Calculated properties

[DFT-r2SCAN] chromium copper carbide (Cr₂CuC) (#59) (remark: doubtful: it includes the strain energy of another functional's geometry): formation energy = 0.24 eV/atom
[r2SCAN+SOC] LaY4Se5 (R-3m), neutral N interstitial, 30-atom cell: DOS near EF (about ±0.4 eV) = 0.426 states/eV per atom
[DFT-HSE06] Mg₅Rh₄Ga₂ intermetallic (#2), (001) face, 22.4 Å thick film (remark: doubtful: it includes the strain energy of another functional's geometry): surface energy σ = 1.71 J m⁻²
[DFT (LDA)] Ca₆SeTe₂S₃ (#5) (remark: doubtful: it includes the strain energy of another functional's geometry): E_mix (ref. Ca₆SeTe₅ and Ca₆SeS₅, both C2/m) = 46.44 meV per atom
[DFT-PBEsol] NiFe intermetallic, (110) thin film, parent-cubic {110} orientation, thickness of about 10 Å, with replacement of the outermost iron by molybdenum: DOS near EF (about ±0.2 eV) = 1.386 states/eV per atom, spin polarisation near the Fermi level = -29.58 %, maximum spin magnetic moment on a single atom = 2.504 μB
[PBEsol+DMFT] cobalt gallium germanide (CoGaGe) (#129), Au substitutional on Co (Au_Co), 1 of 8 replaced: highest long-lived on-site d-electron moment in the paramagnetic (PM) phase = 0.358 μB, largest instantaneous d-shell magnetic moment = 1.392 μB
[PET-MAD-S 1.6 (machine-learned potential)] Sc₅Sn₃ intermetallic (#193), Ga substitutional on Sn (Ga_Sn), 1 of 12 replaced: ΔE_sub = 0.39 eV
[SCAN0] GaAl3PAs3 (P3m1), neutral As vacancy (next to 3 Al and 1 Ga), 32-atom cell (remark: doubtful): computed largest Eg near the Fermi energy = 0.784 eV, cell spin magnetic moment = 0.500 μB, maximum spin magnetic moment on a single atom = 0.054 μB
[r2SCAN+rVV10] LaRuCo₂ intermetallic (#160), (11-20) face, 8.3 Å thick film: magnetization M = 1.04 Bohr magnetons per atom
[DFT (LDA)] Au₂AgIn₂Sn intermetallic (#115), neutral Sn-on-Ag antisite defect (Sn_Ag), supercell of 24 atoms (remark: doubtful): DOS near EF (about ±0.4 eV) = 0.330 states/eV per atom
[DFT-r2SCAN] ordered Zr₀.₅Ti₀.₅Te₃ (#2): DOS near EF (about ±0.4 eV) = 0.306 states/eV per atom
[DFT-r2SCAN] CoNi5 (Cmmm): unit-cell parameter a = 3.489 Å, unit-cell edge length b = 10.45 Å, cell length c = 3.475 Å, mass density = 9.240 g/cc, ⟨dNN⟩ = 2.451 Å, minimum atomic pair distance r_min = 2.445 Å
[DFT-PBEsol] PdCu₆ intermetallic (#166), neutral Pd vacancy (V_Pd), 28-atom simulation cell, Cu-rich chemical potentials: formation energy = 1.17 eV
[DFT-HSE06] IrRhNi₂ intermetallic (#119), (100) face, 7.2 Å thick film: DOS near EF (about ±0.2 eV) = 0.851 states/eV per atom
[DFT (LDA)] GaAl4N5 (I-4), (100) surface, 7.0 Å film (remark: doubtful: it includes the strain energy of another functional's geometry): surface energy σ = 4.34 J m⁻²
[PET-MAD-S 1.6 (machine-learned potential)] CsTlTcFCl5 (Imm2): highest zone-center phonon frequency of the computed cell = 525.2 cm-1